First-principles data

| formula | case | method | remark | result |
|---|---|---|---|---|
| capacitor stack at 0 V (film: wurtzite Al<sub>0.67</sub>Sc<sub>0.33</sub>N (0001), both electrodes: Ru (0001)) | 8 cation planes thick, ordered alloy with zigzag chains of the rarer cation, hcp Ru strained to fit the film, abrupt single-domain model, with 2/3 N added for each outermost cation at its top interface, polarized away from the top interface, planes counted from the interface that the polarization points away from | r²SCAN+rVV10 | not checked against measurements | average cation charge from Bader analysis in cation layer 7 2.23 e; average cation charge from Bader analysis in cation layer 8 2.13 e |
| zero-bias junction of FE Hf<sub>0.5</sub>Zr<sub>0.5</sub>O<sub>2</sub>(001) (Pca2_1) with Ta-terminated TaN(111) on both sides | 8 cation planes thick, ordered alloy, rock-salt TaN strained to fit the film, abrupt single-domain model, polarization counted from cubic fluorite, with 1 O removed for each outermost cation at its top interface, polarized away from the top interface, planes counted from the interface that the polarization points away from | r²SCAN+rVV10 | not checked against measurements | average cation charge from Bader analysis in cation layer 7 2.66 e; average cation charge from Bader analysis in cation layer 8 2.17 e |
| zero-bias junction of FE Hf<sub>0.5</sub>Zr<sub>0.5</sub>O<sub>2</sub>(001) (Pca2_1) with Ti-terminated TiN(111) on both sides | 8 cation planes thick, ordered alloy, rock-salt TiN strained to fit the film, abrupt single-domain model, polarization counted from cubic fluorite, with La in place of all the outermost cations and 1/2 O removed for each outermost cation at its top interface, polarized away from the top interface, planes counted from the interface that the polarization points away from | r²SCAN+rVV10 | not checked against measurements; the film became distorted at an interface | average cation charge from Bader analysis in cation layer 7 2.54 e; average cation charge from Bader analysis in cation layer 8 1.99 e |
| tetragonal P4mm KNbO<sub>3</sub>(001) slab between two Ir-terminated IrAl(001) contacts held at the same potential | 16 cation planes thick, NbO<sub>2</sub> bottom and KO top terminations, IrAl electrodes in the CsCl structure coherently strained to the film, atomically sharp monodomain model, upward polarization (toward the top interface), layer index counted from the interface P points away from | r²SCAN+rVV10 | not checked against measurements; the electrode is strained by up to 6.1% | average cation charge from Bader analysis in cation layer 7 2.85 e; average cation charge from Bader analysis in cation layer 8 0.83 e; average cation charge from Bader analysis in cation layer 9 2.85 e; average cation charge from Bader analysis in cation layer 10 0.83 e; average cation charge from Bader analysis in cation layer 11 2.85 e; average cation charge from Bader analysis in cation layer 12 0.83 e |